DFT results

Compound, Symmetry, Case, Functional, Remark, Energy of formation [eV]
K2AgBi, Cmcm, "neutral Ag vacancy (V_Ag), pure-element reservoirs, 32-atom supercell", rSCAN, doubtful: it includes the strain energy of another functional's geometry, 0.71
HAl5O8, P63mc, "neutral O vacancy (V_O) (site 2 of 4), pure-element reservoirs, 28-atom supercell", r²SCAN, -, 7.28
In2NAs, P-4m2, "neutral As interstitial (As_i), pure-element reservoirs, 32-atom supercell", MACE-MPA-0 (machine-learned potential), -, 1.13
Ag2Ti3TeP6O24, R3, "neutral P vacancy (site 2 of 2), 36-atom cell, from the pure elements", r²SCAN, doubtful: it includes the strain energy of another functional's geometry, 13.09